Computed values

The (010) surface of TiPtSi (Pnma) (7.6 Å film) was studied in DFT-PBE, where its mean distance to the nearest neighbour equals 2.466 Å, its distance between the film's outermost nuclei equals 6.076 Å and its shortest distance between two atoms equals 2.360 Å.

Within DFT-PBE, the (110) surface plane of HfZr2N3 (I4/mmm, tetragonal) (film thickness 6.9 Å) is found to have a mean distance to the nearest neighbour of 2.212 Å, a distance between the film's outermost nuclei of 4.786 Å and a shortest distance between two atoms of 2.137 Å.

Within DFT-PBEsol, the (11-20) surface of Ni2AsBi (P-6m2) (7.6 Å film) is found to have a mean distance to the nearest neighbour of 2.413 Å, a distance between the film's outermost nuclei of 6.215 Å and a shortest distance between two atoms of 2.320 Å.

Within DFT-PBEsol, the (110) surface plane of TiCo (Pm-3m, cubic) (film thickness 4.1 Å) is found to have a mean distance to the nearest neighbour of 2.358 Å, a distance between the film's outermost nuclei of 2.135 Å and a shortest distance between two atoms of 2.358 Å.

Within DFT-PBEsol, a film with its surfaces parallel to the (100) planes of RbAuS (thickness ~10 Å, Tl replacing the outermost Au atoms) is found to have a mean distance to the nearest neighbour of 2.838 Å, a height between the outermost atoms of 8.293 Å and a distance from a replaced site to the nearest atom of the rest of the film of 2.770 Å.

Within DFT-PBEsol, the (001) surface plane of face-centered tetragonal indium (film thickness 10.8 Å) is found to have a mean distance to the nearest neighbour of 3.290 Å and a distance between the film's outermost nuclei of 8.867 Å.

Within DFT-PBEsol, the (100) surface of rutile SnO2 (P42/mnm) (9.5 Å film) is found to have a mean distance to the nearest neighbour of 2.033 Å, a distance between the film's outermost nuclei of 9.276 Å and a shortest distance between two atoms of 2.005 Å.

Within DFT-PBE, the (11-20) surface of NiAs-type CrSb (P63/mmc) (8.0 Å film) is found to have a mean distance to the nearest neighbour of 2.695 Å, a distance between the film's outermost nuclei of 6.274 Å and a shortest distance between two atoms of 2.680 Å.

Within DFT-PBEsol, the (100) surface plane of CoAg2Cu (Ama2, orthorhombic) (film thickness 4.3 Å) is found to have a mean distance to the nearest neighbour of 2.491 Å, a distance between the film's outermost nuclei of 2.396 Å and a shortest distance between two atoms of 2.161 Å.

The (11-20) surface plane of In5N2As3 (R3m, rhombohedral) (film thickness 7.9 Å) was studied in DFT-PBEsol, where its mean distance to the nearest neighbour equals 2.316 Å, its distance between the film's outermost nuclei equals 7.238 Å and its shortest distance between two atoms equals 2.086 Å.

The (110) surface of B2 HfRu (Pm-3m) (4.5 Å film) was studied in DFT-PBEsol, where its mean distance to the nearest neighbour equals 2.622 Å, its distance between the film's outermost nuclei equals 2.219 Å and its shortest distance between two atoms equals 2.622 Å.

Within DFT-PBEsol, the (11-20) surface plane of MgAu2PbSn2 (R3m, rhombohedral) (film thickness 6.9 Å) is found to have a mean distance to the nearest neighbour of 2.761 Å, a distance between the film's outermost nuclei of 5.167 Å and a shortest distance between two atoms of 2.673 Å.

The (010) surface plane of Bi3SbS2Te4 (Cm, monoclinic) (film thickness 6.3 Å) was studied in DFT (LDA), where its mean distance to the nearest neighbour equals 2.731 Å, its distance between the film's outermost nuclei equals 6.908 Å and its shortest distance between two atoms equals 2.359 Å.

The (11-20) surface plane of CuPt-ordered In0.5Ga0.5Sb (film thickness 4.5 Å) was studied in DFT-PBEsol, where its mean distance to the nearest neighbour equals 2.658 Å, its distance between the film's outermost nuclei equals 3.042 Å and its shortest distance between two atoms equals 2.605 Å.

The (110) surface plane of chalcopyrite silver gallium sulfide (film thickness 5.9 Å) was studied in DFT (LDA), where its mean distance to the nearest neighbour equals 2.279 Å, its distance between the film's outermost nuclei equals 4.724 Å and its shortest distance between two atoms equals 2.184 Å.

The (10-10) surface plane of ε-tantalum nitride (P-62m, hexagonal) (film thickness 16.5 Å) was studied in DFT-PBEsol, where its mean distance to the nearest neighbour equals 2.077 Å, its distance between the film's outermost nuclei equals 14.62 Å and its shortest distance between two atoms equals 2.037 Å.